First-principles data

Q: What does HSE06 hybrid DFT give for Mn substituting for Sc in ScInTe3 in Cc (1 in 6) (remark: doubtful: the moment doesn't fit the electron count, so bands are partly filled on this k-mesh)?
A: The calculated widest gap in the density of states around E_F is 1.009 eV, the calculated gap between the highest occupied and lowest unoccupied levels is 0.000 eV, the net spin magnetization integrated over the cell is 4.25 Bohr magnetons and the largest on-site spin moment is 4.512 Bohr magnetons.

Q: What does HSE06 hybrid DFT give for a neutral oxygen interstitial (O_{i}) in ordered AlAs0.875Sb0.125 in Cm (periodic cell with 48 atoms)?
A: The calculated widest gap in the density of states around E_F is 1.676 eV and the calculated gap between the highest occupied and lowest unoccupied levels is 1.676 eV.

Task: estimate the HSE06 hybrid DFT result for ZnTiF6 in P-31c.
Answer: calculated widest gap in the density of states around E_F 6.582 eV and calculated gap between the highest occupied and lowest unoccupied levels 6.582 eV

Task: estimate the HISS result for cobalt replacing indium (Co_{In}) in In6Ga2PtO8 in Fm-3m (substituted fraction x = 1/12).
Answer: calculated widest gap in the density of states around E_F 0.756 eV, calculated gap between the highest occupied and lowest unoccupied levels 0.756 eV, net spin magnetization integrated over the cell 4 Bohr magnetons and largest on-site spin moment 2.843 Bohr magnetons